the reaction H2* → 2 H* on Ru(0001) precovered with 11.8 O per nm², 1.02 nm² cell | harmonic transition-state theory on RPBE//rev-vdW-DF2 | log10 of the reverse rate coefficient in s⁻¹ per surface site at 300 °C, for unit coverages of the reacting species 9.7 | decadic logarithm of the reactive sticking coefficient at 300 °C in the absence of blocking by the layer -6.1
cyclo[CCCHCHCH]* → CCHCHCHC* on Si-terminated TaSi₂(101̄2) | harmonic transition-state theory on RPBE//rev-vdW-DF2 | log10 kr (s⁻¹) for the reverse reaction at 300 °C 5.8
the reaction SiF3CH3* → SiF2CH3* + F* on Mo(110) | harmonic transition-state theory on RPBE//rev-vdW-DF2 (remark: DFT didn't follow the whole path) | log10 of the reverse rate coefficient in s⁻¹ per surface site at 300 °C, for unit coverages of the reacting species 3.1 | log₁₀ of the surface reaction probability per collision from the gas phase at 300 °C -12.5
reaction cyclo[CH(SiI)CHCHCHCH]* → (Cp)* + SiI* on Sc/Si-terminated ScSi(010) (axes c < a < b) | harmonic transition-state theory on RPBE//rev-vdW-DF2 (remark: the program warned about an electronic state; the path may rise further; a lower path, on which other bonds change too, may exist; the barrier may be far too high, as the path may not begin at the reactant's lowest pose; only an estimate, as no saddle converged) | log10 of the reverse rate coefficient in s⁻¹ per surface site at 300 °C, for unit coverages of the reacting species -14.2